Computed values

Crystal; Symmetry; Case; Functional; Remark; Mass-weighted displacement ΔQ between charge states +1 and 0 [amu^½ Å]; Largest shift in atomic position between the relaxed +1 and 0 charge states [Å]
monoclinic HfO2; P21/c; complex of a fluorine-for-oxygen substitution and hydrogen at an interstitial site (F_{O}–H_{i}), at the O site with 3 Hf neighbors (average distance 2.08 Å), spin moment 1 μB in the +1 charge state and 0 μB in the 0 charge state, with the +1 charge state in a metastable structure; HSE06 hybrid DFT; one charge is never the lowest (negative U); 3.75; 0.90